Simulation summary

r²SCAN+rVV10 predicts that Ti_5 cluster on the clean GaN(10-10) surface (most stable structure that is 3D or stands on the surface) has a Hirshfeld net spin population N↑ − N↓ of the cluster of 1.7 μ_B.